DFT results

Ba2SrTe2 [P4/mbm] by r²SCAN+rVV10 -> interband ε2 (0.5 eV) 12, interband ε2 (0.75 eV) 13, interband ε2 (1 eV) 11, interband ε2 (1.25 eV) 9.0, interband ε2 (1.5 eV) 4.2, interband ε2 (2 eV) 4.5
BiAlBr6 [P-1] by r²SCAN+rVV10 -> electrons per atom (filled shells, Bi 6s) 2.0, band centre from the valence band top (filled shells, Bi 6s) -9.49 eV, electrons per atom (filled shells, Bi 6p) 2.0, electrons per atom (filled shells, Al 3p) 1.6, electrons per atom (filled shells, Br 4p) 5.3, band centre from the valence band top (filled shells, Br 4p) -1.53 eV